Computed values

trigonal CoPd3Al6 [P3m1] / DFT (r2SCAN) / mean Bader effective charge QB of Co -2.64 e / mean Bader effective charge QB of Pd -2.61 e / mean Bader effective charge QB of Al 1.74 e
orthorhombic FeCoGe4 [Cmmm] / DFT (r2SCAN) / Fe 3d orbital occupancy per atom 7.1 / occupied Fe 3d band centre relative to EF -1.93 eV / Co 3d orbital occupancy per atom 8.0 / occupied Co 3d band centre relative to EF -2.37 eV / Ge 4s orbital occupancy per atom 1.6 / occupied Ge 4s band centre relative to EF -8.43 eV
orthorhombic Ba2NiAs3 [Fmmm] / r2SCAN+rVV10 / intraband plasma frequency 2.25 eV / rms electron group velocity at EF 2.86 ×10⁵ m/s / electrical resistivity times electron MFP 32.0 ×10⁻¹⁶ Ω m² / ωp,min 1.06 eV / maximum plasma energy ħω_p 3.12 eV / electrical resistivity times electron mean free path (ρ·λ) for transport along the best axis 19.2 ×10⁻¹⁶ Ω m²
tetragonal K2CaMgBi2 [P-4m2] / r2SCAN+rVV10 / average Bader volume per K atom 25.8 Å³ / average Bader volume per Ca atom 15.9 Å³ / average Bader volume per Mg atom 10.5 Å³ / average Bader volume per Bi atom 69.8 Å³
orthorhombic LiAuS [Fddd] / DFT (r2SCAN) / hole mass along the b-axis 0.33 m0 / effective hole mass parallel to a 1.8 m0 / hole effective mass along c 3.6 m0
hexagonal LaHg3 [P63/mmc] / DFT (r2SCAN) / N(EF) including spin-orbit coupling 0.71 per eV per atom
BiInSe [Pnma] / r2SCAN+rVV10 shifted to the HSE06 gap / index of refraction along a at a wavelength of 589 nm 4.76 / n (E ∥ b, λ = 589 nm) 4.36 / index of refraction for c-polarized light (589 nm) 4.03
trigonal CsSrHoCl6 [P312] / r2SCAN+rVV10 / magnitude of the Sr quadrupole coupling constant 14.4 MHz / highest pure quadrupole resonance frequency of strontium 2.40 MHz / principal component of the electric field gradient at the chlorine site 3.09 ×10²¹ V/m² / EFG asymmetry (Cl) 0.60 / magnitude of the Cl quadrupole coupling constant 6.11 MHz / highest pure quadrupole resonance frequency of chlorine 3.23 MHz